1. monoclinic HfPb5O8 [P2/m, no. 10], light: 450, lifetime: 1, gap: HSE06, bands: semilocal: AMSET (on r2SCAN's bands) electron mobility in the cell 18.3 cm2/V·s, μh in the photovoltaic cell 8.6 cm2/V·s
2. monoclinic GeS4 [P21/c, no. 14], ISPIN = 1: r2SCAN+rVV10 density 2.52 g/cm³, E_coh 3.50 eV/atom
3. orthorhombic ordered GeSe0.8S0.2 [Cmc21, no. 36]: r2SCAN+rVV10 total magnetic moment per atom 0.00 μ_B/atom
4. V4C3 [R-3m]: r2SCAN total magnetic moment per atom 0.00 μ_B/atom
5. monoclinic Ag2LiF6 [C2/c, no. 15]: r2SCAN density 4.90 g/cm³, decomposition energy ΔEd (compound minus competing phases) 40 meV per atom, E_coh 3.06 eV/atom
6. cubic WMn3O6 [Pa-3, no. 205]: r2SCAN+U density 5.67 g/cm³, decomposition energy ΔEd (compound minus competing phases) 42 meV per atom
7. orthorhombic SnCaN2 [Fdd2, no. 43]: r2SCAN+rVV10 heat of formation -0.64 eV/atom
8. Rb7Mn2I11 [Cc]: r2SCAN+U+rVV10 atomic volume 46.5 Å³ per atom
9. orthorhombic MgBaTe2 [Pnma, no. 62]: HSE06 calculated minimum vertical gap between the valence and conduction bands 1.95 eV
10. orthorhombic TiAlScO5 [Pnma, no. 62]: r2SCAN density 3.67 g/cm³, decomposition energy ΔEd (compound minus competing phases) 41 meV per atom, E_coh 6.76 eV/atom
11. cubic NiTe3O8 [Ia-3, no. 206]: HSE06+D3 calculated minimum vertical gap between the valence and conduction bands 2.05 eV, density 6.34 g/cm³, decomposition energy ΔEd (compound minus competing phases) 250 meV per atom
12. rhombohedral SnNaBr3 [R3c, no. 161]: r2SCAN+rVV10 heat of formation -1.19 eV/atom
13. Y5Co22Al3 [Cmmm]: r2SCAN atomic volume 14.2 Å³ per atom
14. C3Sb4 [R-3m]: r2SCAN+rVV10 atomic volume 24.5 Å³ per atom
15. (100)-oriented cubic Pb3AgSe3Br surface [Pm-3m, no. 221]: r2SCAN+rVV10 E_surf 0.27 J m-2
16. tetragonal AuTi3Sb5 [P4/mmm, no. 123]: r2SCAN+rVV10 max. atomic moment 0.50 Bohr magnetons, μ_0M_s 0.09 T, Fermi-level spin polarization magnitude 27 %, energetic preference for ferromagnetism over the lowest-lying alternative ordering 7 meV per magnetic atom